* interfacial Au at coincident Mo(001)/TiN(001), solute in place of Mo, 1.2 Å away from the interface plane, areal density one solute per 0.79 nm², 8:9 cell matching, rotation angle 45°, TiN in-plane strains of -0.7% and -0.7%: DFT-r2SCAN (remark: not checked against measurements; an idealized interface, with no sites tried inside the TiN) solute segregation energy, referenced to a substitutional site in bulk Mo (negative values favour segregation) -1.12 eV
* Sc at the Σ13 symmetric tilt grain boundary of bcc Mo with boundary plane (431) and tilt axis [-111], one solute per 1.01 nm² of GB, occupying the Mo site that is most compressed: DFT-r2SCAN (remark: this method missed its lab check) solute segregation energy, referenced to a substitutional site in bulk Mo (negative values favour segregation) 0.54 eV